Formula; Space group; Case; Method; Result
wurtzite aluminum nitride; -; Al-site W (WAl), charge +2, spin 1/2, about Cs symmetry, nucleus: Al with 4 N at 1.85 to 1.99 Å, 3.05 Å from the atom with the most spin, mean of 2 alike; r²SCAN on HSE06 geometries; "aluminum-27 nuclear quadrupole coupling eQV_zz/h 11.7 MHz; Voronoi spin population of the atom 0.003 electrons"
θ-Al2O3; C2/m; Ga on Al's site next to Mg on Al's site, charge +1, spin 1, on the Al site with 4 O at a mean 1.77 Å and the Al site with 6 O at a mean 1.93 Å, about C1 symmetry, nucleus: Al with 4 O at 1.73 to 1.83 Å, 1.83 Å from the atom with the most spin; HSE06; "aluminum-27 nuclear quadrupole coupling eQV_zz/h 10.1 MHz; EFG asymmetry parameter η 0.38; Voronoi spin population of the atom -0.003 electrons; local s-channel spin population (PAW-sphere projection) -0.003 electrons; Np↑ − Np↓ in the atom's PAW sphere -0.005 electrons; d-orbital spin population in the atom's PAW sphere 0.001 electrons"